DFT results

ordered RuAl0.75In2.25 [P1]
functional: SevenNet-l3i5 (machine-learned potential)
minimum optical phonon frequency ω_min at the Γ point (imaginary modes negative): 32.20 cm-1

BaSr2Ca2Te5 [C2/m]
functional: PBEsol
average ε_∞: 6.540
long-wavelength refractive index n_∞ averaged over polarisation directions: 2.557

ordered Mg0.5Zn0.5Te [I-42d], -1% biaxial strain in the (110) plane
functional: SG4
atomic volume: 30.2 Å³ per atom

Na2MgZnAs2 [P-4m2]
functional: r²SCAN
direction-averaged hole mass m_h (harmonic mean): 0.262 m_e